DFT results

## Cs4AuHCl2 (space group P2/m), +1% uniaxial strain along [010]
PBEsol results
wavenumber of the lowest-lying optical phonon at the Brillouin zone centre (negative if imaginary): 23.92 1/cm

## TbRu2B2 (space group I4/mmm), -0.5% uniaxial strain parallel to [110]
r2SCAN results
wavenumber of the lowest-lying optical phonon at the Brillouin zone centre (negative if imaginary): 91.87 1/cm

## MgHg2Zn5S8 (space group P3m1)
PET-OMAD-S+D3(BJ) (machine-learned potential) results
wavenumber of the lowest-lying optical phonon at the Brillouin zone centre (negative if imaginary): 20.00 1/cm

## Sr2GeTe2F2 (space group P-4m2)
PBEsol results
wavenumber of the lowest-lying optical phonon at the Brillouin zone centre (negative if imaginary): 36.50 1/cm
direction-averaged optical dielectric constant: 7.040
n_avg (long-wavelength limit, mean over directions): 2.653

## zincblende indium mononitride, (110) biaxial strain, ε = -3%
vdW-DF3-opt1 results
wavenumber of the lowest-lying optical phonon at the Brillouin zone centre (negative if imaginary): 463.2 1/cm

## Y4C3 (space group I-43d)
PBEsol results
wavenumber of the lowest-lying optical phonon at the Brillouin zone centre (negative if imaginary): 67.23 1/cm

## HfRh2Co (space group P4/mmm)
HSE06 results
wavenumber of the lowest-lying optical phonon at the Brillouin zone centre (negative if imaginary): 136.2 1/cm

## MgAgGaTe3 (space group Cm)
r2SCAN results
wavenumber of the lowest-lying optical phonon at the Brillouin zone centre (negative if imaginary): 31.64 1/cm
lattice thermal conductivity (κ_xx + κ_yy + κ_zz)/3 at 300 K: 2.417 W/mK
direction-averaged lattice contribution to the thermal conductivity at 300 K with every element isotopically pure: 2.440 W/mK

## gamma''-NbNi3, -1% uniaxial strain parallel to [001]
PET-OMat-S (machine-learned potential) results
wavenumber of the lowest-lying optical phonon at the Brillouin zone centre (negative if imaginary): 176.8 1/cm

## V2PdC (space group R3m)
PET-OMat-S (machine-learned potential) results
wavenumber of the lowest-lying optical phonon at the Brillouin zone centre (negative if imaginary): 100.6 1/cm

## Y4Se3SCl4 (space group Fmm2), +2.25% shear strain between [100] and [001]
rVV10 results
wavenumber of the lowest-lying optical phonon at the Brillouin zone centre (negative if imaginary): 58.89 1/cm

## Ca2BiSbO6 (space group R-3)
r2SCAN results
wavenumber of the lowest-lying optical phonon at the Brillouin zone centre (negative if imaginary): 123.2 1/cm